Calculated properties

P4/mmm TiAl(101) on P63/mmc InGaO3(0001) was studied in r2SCAN+rVV10, where its smallest cross-interface atomic separation equals 1.80 Å and its dipole potential step across the interface equals -0.14 eV. Within r2SCAN+rVV10, cubic LaRh2(110)/cubic Th3Sb4(110) is found to have a smallest cross-interface atomic separation of 2.59 Å and a dipole potential step across the interface of -0.54 eV.